DFT results

Q: What does SCAN+rVV10 give for anti-ThCr2Si2-type BiGd2O2 (ε_biax = +1% in the (001) plane)?
A: The net magnetization is 2.80 μB/atom.